With vdW-DF-C09, we obtain for ZrW2O8 (space group P-3m1) a harmonic average of the effective mass of holes over crystal directions of 4.259 m_0.
With DFT-PBEsol, we obtain for CdIn2GeO6 (space group R-3) a harmonic average of the effective mass of holes over crystal directions of 1.625 m_0, an isotropic shear modulus μ (Hill approximation) of 63.58 GPa, a VRH Young's modulus of 166.1 GPa, a stiffness matrix element C11 of 280.9 GPa and a stiffness matrix element C12 of 134.6 GPa.
Calculations on GeSi9 (space group Imm2) with DFT-PBEsol yield a harmonic average of the effective mass of holes over crystal directions of 0.206 m_0, an isotropic shear modulus μ (Hill approximation) of 60.85 GPa, a VRH Young's modulus of 149.4 GPa, an isotropic Poisson ratio (VRH) of 0.227 and a Vickers hardness predicted by an empirical model of 9.188 GPa.
With SOGGA, we obtain for Cs2RbPF6 (space group Fm-3m) a harmonic average of the effective mass of holes over crystal directions of 1.565 m_0, an isotropic shear modulus μ (Hill approximation) of 12.00 GPa, a VRH Young's modulus of 32.27 GPa, a stiffness matrix element C11 of 67.21 GPa and a stiffness matrix element C12 of 18.25 GPa.
With DFT-r2SCAN, we obtain for BeCd3Se2Te2 (space group Fmm2) a harmonic average of the effective mass of holes over crystal directions of 0.291 m_0, a maximum phonon frequency at Γ (simulation cell) of 420.6 cm-1 and a mixing energy relative to Be2SeTe and Cd2SeTe in the P-4m2 structure of 17.46 meV atom⁻¹.
With mBEEF, we obtain for ScCd2BiO6 (space group R3) a harmonic average of the effective mass of holes over crystal directions of 2.708 m_0.
Calculations on BaInSiH (space group P3m1) with vdW-DF-C09 yield a harmonic average of the effective mass of holes over crystal directions of 1.193 m_0.
With DFT-PBEsol, we obtain for BaSrY2Se6 (space group Cm) (remark: doubtful) a harmonic average of the effective mass of holes over crystal directions of 0.632 m_0.
With DFT-PBEsol, we obtain for RbAlTe2 (space group C2/c) a harmonic average of the effective mass of holes over crystal directions of 0.664 m_0.
Calculations on BaSr2SiO5 (space group Fmmm) with r²SCAN+D3(BJ) (remark: doubtful) yield a harmonic average of the effective mass of holes over crystal directions of 1.088 m_0.
Calculations on K2MgZnAs2 (space group P-4m2) with DFT-r2SCAN (remark: doubtful) yield a harmonic average of the effective mass of holes over crystal directions of 0.532 m_0.
Calculations on RbAg2Cl3 (space group Immm) with DFT-r2SCAN yield a harmonic average of the effective mass of holes over crystal directions of 1.089 m_0.
Calculations on Ca2GeO4 (space group Fddd) with DFT-r2SCAN yield a harmonic average of the effective mass of holes over crystal directions of 1.617 m_0.
Calculations on K2TiBr4Cl2 (space group I4/mmm) with optB88-vdW (remark: doubtful) yield a harmonic average of the effective mass of holes over crystal directions of 1.017 m_0.
With TASK, we obtain for KLi2BP2 (space group I4/mmm) a harmonic average of the effective mass of holes over crystal directions of 0.549 m_0.
Calculations on BaSrSn2Se4 (space group P2/m) with DFT-HSE06 (remark: doubtful) yield a harmonic average of the effective mass of holes over crystal directions of 0.334 m_0.